First-principles data

PET-OMat-S (machine-learned potential) gives tetragonal Hf2Cu2AlSiAs2 in P-4m2 a lowest zone-centre optic mode frequency (negative when imaginary) of 68.78 cm-1.